At the optB88-vdW//rev-vdW-DF2 level, the reaction Ru(dmbd)(CO)3* + O* → Ru(CO)3* + CH3C(CH2)C(CH2)(CH3)O* on Ru(10-11) (dmbd: 2,3-dimethylbutadiene) (remark: the same calculation in rev-vdW-DF2 missed its lab check; a much lower path may exist) shows an activation barrier from the separately adsorbed reactants of 2.03 eV.